With TASK on r²SCAN+rVV10 geometries, we obtain for a polar Pca2_1 Hf0.5Zr0.5O2(001) slab between the C faces of two TaC(111) electrodes shorted together (8 cation planes thick, ordered alloy, rock-salt TaC strained to fit the film, single domain, polarization counted from cubic fluorite) (remark: the same calculation in HSE06 missed its lab check; an electrode reconstructed; an interface reacted) a hole barrier (interface that the polarization points toward) of 2.35 eV.